First-principles data

* hexagonal molybdenum phosphide in P-6m2, hexagonal, vacancy-assisted chromium migration, Mo-site substitutional–vacancy pair, vacancy also on the Mo site: DFT-r2SCAN Bader charge of Cr in the lowest-energy configuration 0.92 e, m_Cr, lowest-energy state 1.68 μB, ΔV_rel (ground state) -5.2 Å³, shortest Cr-P distance in the lowest-energy state 2.41 Å